Calculated properties

Compound & Symmetry & System & Functional & Remark & Result \\
\hline
CoO & F$\bar{4}$3m, #216 & spins tetrahedral & rVV10 & doubtful & energy relative to the state initialized with parallel spins -122.9 meV per Co atom \\
BaSb$_{3}$ & P2$_{1}$/c, #14 & - & HSE06 hybrid DFT & - & calculated band-gap energy 0.89 eV \\